| compound | case | method | remark | C_Q (e²qQ/h) of ⁷¹Ga [MHz] |
|---|---|---|---|---|
| amorphous InGaZnO4 | Ga atom (bonded to 4 O; 3.48 Å from the defect) at interstitial H (charge -1; as H on metal; nearest metals Zn at 1.7 Å, Ga at 1.9 Å, In at 3.0 Å, In at 3.3 Å and Zn at 3.4 Å) | HSE06 on r2SCAN geometries | such values missed their lab check; a learned potential made the glass; usually not the lowest form at this charge | -19.4 |